We ran HSE on K5La4HO8 [No. 2] and found that its calculated minimum direct band gap is 4.18 eV and its calculated SOC-corrected band gap is 4.16 eV.
We ran HSE on ordered MgIn0.2Ga1.2Al0.6Te4 [No. 5] and found that its calculated minimum direct band gap is 2.44 eV and its calculated SOC-corrected band gap is 2.08 eV.
When Li2GdSiN3 [No. 12] is calculated with HSE, the calculated minimum direct band gap is 3.34 eV and the calculated SOC-corrected band gap is 3.13 eV.
We ran HSE on lead cerium thorium oxide (PbCeTh2O8) [No. 123] and found that its calculated minimum direct band gap is 0.78 eV.